DFT results

DFT-LDA gives the (202̄5) La₂Pt₆Si surface [#166] a work function of 4.46 eV.

r²SCAN predicts that the (001) MnCoB₂ surface [#2] has a work function of 5.24 eV.

r²SCAN gives the (211) ZrMnFe surface [#74] a work function of 3.74 eV.

r²SCAN predicts that the (001) YFe₂Si₂ surface [#139] has a work function of 2.49 eV.

r2SCAN+rVV10 gives the (0001) Pt₃Ag₂Au₄ surface [#164] a work function of 5.35 eV.

GGA-PBEsol gives the (001) MgIn₃As₃Te surface [#12] a work function of 6.33 eV.

r²SCAN predicts that the (101̄2) AlTa₂N₃ surface [#194] has a work function of 4.83 eV.

r²SCAN gives the (114) HfGe₂ surface [#59] a work function of 4.37 eV.

GGA-PBEsol predicts that the (011) surface of SrIrSi4 [Pmma] has a work function of 3.29 eV.

r²SCAN predicts that the (001) Ba₂Gd₅Sb₅Te₂ surface [#139] has a work function of 2.46 eV.

r²SCAN predicts that the (112̄0) ReSiP surface [#156] has a work function of 4.86 eV.

r²SCAN gives the (221) HfTi₂Al surface [#63] a work function of 4.01 eV.